Simulation summary

When gaseous [VPh4]2 is calculated with ωB97M-V//PBE0-D3(BJ) (remark: a ground state's spin is unsure), the spin multiplicity of the lowest-energy spin state is 3.
We ran RPBE + harmonic transition-state theory on rescaled r2SCAN geometries and vibrations on an additional F atom in a-Ti37Al27C36 (mean over cells, no tunneling) (remark: not checked against measurements; a cell of the glass isn't fully settled; the glass itself settled at a site, which makes this unsure; a site's energy may be too low, if the glass itself settled; a most stable site has a host atom moved to another place, and a lower one may have been missed; for H in metallic glasses such barriers are mostly above the measured ones; a learned potential made the glass; may be off by several orders of magnitude) and found that its log10 diff. coeff. (m²/s) at 25 °C is -30.3, its log10 diff. coeff. (m²/s) at 100 °C is -25.5 and its log10 diff. coeff. (m²/s) at 400 °C is -17.1.
We ran r2SCAN+rVV10 on Ga(CH3)3/MgO(100) (clean surface) (coverage 0.71 per nm², intact) and found that its Q_Bader(adsorbate), net is -0.19 e and its ΔE_vac on adsorption is 0.36 eV.
We ran LAK on r2SCAN geometries on a Ga atom (bonded to 4 O at 1.78 to 1.88 Å) in amorphous oxide with a metal composition of In:Ga:Zn = 1:3:6 (defect-free, quenched sample 2) (remark: such values missed their lab check; a learned potential made the glass) and found that its ⁷¹Ga C_Q is -19.4 MHz.
We ran harmonic transition-state theory on optB88-vdW//rev-vdW-DF2 on the dissociation of adsorbed cyclo[CH(SiH3)CHCHCHCH] into adsorbed Cp and SiH3 on the Si-terminated C49-TiSi2(021) surface (lattice parameters a < c < b) (remark: the same calculation in rev-vdW-DF2 missed its lab check on barriers; the barrier may be too low, as DFT didn't follow the whole path) and found that its log10(k1/s⁻¹), forward step, T = 200 °C is 3.0, its log10(k1/s⁻¹), forward step, T = 300 °C is 4.9, its log10(k1/s⁻¹), forward step, T = 400 °C is 6.3, its common logarithm of the rate constant of the back reaction in s⁻¹ per site, at 300 °C and unit coverages is 1.5 and its log10 of the reactive sticking probability at 300 °C is -2.5.
When a substitutional Rh impurity at the Zr site (RhZr) in m-ZrO2 (net spin 1 μB at charge -4 and 0 μB at charge -5, in a metastable form at charge -5) is calculated with DD-r2SCAN (remark: one charge is never the lowest (negative U); it has rearranged away from the named sites), the (-5/-4) level relative to the valence band maximum is 5.59 eV and the (-5/-4) level's depth below the conduction band minimum is 0.42 eV.
We ran HSE06 (relaxed in HSE06) on oxygen vacancy (V_O) in amorphous indium zinc oxide with In:Zn = 1:5 (150-atom sample no. 2) (remark: a learned potential made the glass; not checked against measurements; a lower path may be missing) and found that its effective long-range hopping barrier with the deepest site as energy zero, charge +2 is 1.79 eV.
We ran r2SCAN+rVV10 on the reaction O-Ru(C5H5)(CO)2* + H2O → O-Ru(OH)(CO)2* + CpH (co-reactant's ligand exchange; following O-H* + RuCpEt(CO)2 → O-Ru(C5H5)(CO)2* + C2H6; the grafted Ru is bonded to one O of the surface) on α-cristobalite SiO2(101) surface with a single-silanol density of 4.9 nm⁻² (1.63 nm² cell) and found that its transition-state interatomic distance of the H–C bond made in the reaction is 1.29 Å, its transition-state interatomic distance of the Ru–O bond made in the reaction is 2.07 Å, its TS bond length of the O–H bond that is cleaved is 1.32 Å, its TS bond length r(Ru–C), shortest of 5 bonds broken in the reaction is 2.27 Å, its length of the longest of 5 scissile Ru–C bonds in the TS geometry is 3.18 Å and its lower bound on the imaginary frequency of the transition state is 986 1/cm.
We ran r2SCAN+rVV10 on the reaction PH2C(CH3)3(g) → PHC(CH3)3* + H* (dissociative adsorption; PHC(CH3)3 goes to the In atom and H to the P atom) at the two atoms of one dimer (bare In and bare P) on clean InP(001)-(2×4) with surface heterodimers (2.77 nm² cell) and found that its length of the newly formed P-In bond in the product is 2.53 Å and its length of the newly formed H-P bond in the product is 1.42 Å.
We ran B2GP-PLYP-D3(BJ)//ωB97X-D3(BJ) on the gas-phase dissociative ionization e⁻ + GeMe3(OtBu) → GeMe2(OtBu) + CH3⁺ + 2 e⁻ (remark: not checked against measurements) and found that its 0 K thermochemical limit for the reaction is 13.10 eV.
When the reaction CoCp(CO)2 → Co(C5H5)(CO)* + CO* (CoCp(CO)2 = dicarbonyl(cyclopentadienyl)cobalt) at a full inhibitor layer of (dimethylamino)trimethylsilane (bound by SiMe3(NMe2) → SiC5H14N* + ½ H2; 1.9 per nm²), less one molecule per cell, on clean (0001) facet of Ru (1.57 nm² cell, gas at 10 Pa) is calculated with transition-state theory on optB88-vdW//r2SCAN+rVV10 (remark: not checked against measurements; its electronic state is in doubt; with estimated vibrations), the log10 kr (reverse reaction, kr in s⁻¹) at 250 °C is 10.2.
When SiF2I2* → SiFI2* + F* on the Si-terminated tetragonal WSi2(112) surface is calculated with harmonic transition-state theory on optB88-vdW//rev-vdW-DF2 (remark: the same calculation in rev-vdW-DF2 missed its lab check on barriers; a lower path, on which other bonds change too, may exist), the log10(k1/s⁻¹), forward step, T = 200 °C is 5.0, the log10(k1/s⁻¹), forward step, T = 300 °C is 6.4, the log10(k1/s⁻¹), forward step, T = 400 °C is 7.4 and the log10 of the reactive sticking probability at 300 °C is -5.3.